DFT results

Within r2SCAN + T-matrix and Boltzmann transport, a B-on-P substitution in zinc-blende AlP in No. 216 (neutral charge state, spin moment 2 μ_B, defect density 1×10²⁰ cm⁻³, within the RTA at 300 K) (remark: this method missed its lab check; leaves out scattering by the defect's spin or reorientation; rough, as its electronic state depends on the k-points) is found to have a phonon frequency at 50% cumulative lattice thermal conductivity of 3.5 THz and a Λ_ph at 50% cumulative κ_ph of 61 nm.
Within r2SCAN + T-matrix and Boltzmann transport, a F interstitial in zinc-blende Ge₀.₅Si₀.₅ (single-mode RTA at T = 300 K, ordered approximant, net defect charge +1 e, 1×10²⁶ defects/m³, e-ph scattering omitted) (remark: this method missed its lab check on dopants that give free carriers; the real, disordered material conducts heat much less well; rough, as an atom is too loosely held to be harmonic; its structure depends on the supercell's size) is found to have a phonon frequency at 50% cumulative lattice thermal conductivity of 2.0 THz and a Λ_ph at 50% cumulative κ_ph of 420 nm.
A Pt-on-Zn substitution in ZnO (-1 charge state, 1 unpaired spin, Pt displaced from the lattice site, 1×10²⁰ defects per cm³, at 300 K, within the relaxation time approximation, without phonon-carrier scattering) was studied in HSE06 (partly with r2SCAN force constants) + T-matrix and Boltzmann transport (remark: the same calculation in r2SCAN missed its lab check on dopants that give free carriers; the defect's scattering is probably a little low; leaves out scattering by the defect's spin or reorientation), where its phonon frequency at 50% cumulative lattice thermal conductivity equals 2.4 THz and its Λ_ph at 50% cumulative κ_ph equals 30 nm.
Within PBEsol (partly with r2SCAN force constants) + T-matrix and Boltzmann transport, a N-on-O substitution in bixbyite In₂O₃ in No. 206 (defects of charge -1 at 1×10²⁰ cm⁻³, 300 K, single-mode relaxation time approximation, no scattering by free electrons or holes) (remark: the same calculation in r2SCAN missed its lab check on dopants that give free carriers; the defect's scattering is probably a little low) is found to have a phonon frequency at 50% cumulative lattice thermal conductivity of 1.5 THz and a Λ_ph at 50% cumulative κ_ph of 120 nm.
A Mo-on-Al substitution in AlSb (charge state +1, 2 unpaired electrons, free-carrier scattering neglected, defect concentration 1 × 10²⁰ cm⁻³, T = 300 K, RTA) was studied in PBEsol (partly with r2SCAN force constants) + T-matrix and Boltzmann transport (remark: the same calculation in r2SCAN missed its lab check on dopants that give free carriers; the defect's scattering is probably a little low; leaves out scattering by the defect's spin or reorientation), where its phonon frequency at 50% cumulative lattice thermal conductivity equals 1.0 THz and its Λ_ph at 50% cumulative κ_ph equals 480 nm.
K on Si's site in 4H-SiC in P63mc (4H polytype, quasi-cubic (k) Si site, charge +1, 2 unpaired electrons, no free-carrier scattering, 1e20 defects/cm³, 300 K, relaxation-time approximation) was studied in HSE06 (partly with r2SCAN force constants) + T-matrix and Boltzmann transport (remark: the same calculation in r2SCAN missed its lab check on dopants that give free carriers; the defect's scattering is probably a little low; leaves out scattering by the defect's spin or reorientation; from a small supercell, whose images affect the defect strongly), where its phonon frequency at 50% cumulative lattice thermal conductivity equals 2.6 THz and its Λ_ph at 50% cumulative κ_ph equals 1400 nm.
A Be-on-Ga substitution in monoclinic Ga₂O₃ (RTA at 300 K, tetrahedral Ga position, charge state +1, 1 × 10²⁰ defects per cm³, phonon–carrier scattering not included) was studied in HSE06 (partly with r2SCAN force constants) + T-matrix and Boltzmann transport (remark: the same calculation in r2SCAN missed its lab check on dopants that give free carriers; the defect's scattering is probably a little low), where its phonon frequency at 50% cumulative lattice thermal conductivity equals 2.0 THz and its Λ_ph at 50% cumulative κ_ph equals 72 nm.
A Cu interstitial in MgO (defect charge +2, spin moment 1 μ_B, 1×10²⁰ defects per cm³, 300 K, BTE-RTA, phonon-electron scattering not included) was studied in PBEsol (partly with r2SCAN force constants) + T-matrix and Boltzmann transport (remark: the same calculation in r2SCAN missed its lab check on dopants that give free carriers; the defect's scattering is probably a little low; leaves out scattering by the defect's spin or reorientation; may not be converged in the phonon mesh; rough, as an atom is too loosely held to be harmonic; sensitive to a small gap between the defect's levels), where its phonon frequency at 50% cumulative lattice thermal conductivity equals 6.6 THz and its Λ_ph at 50% cumulative κ_ph equals 17 nm.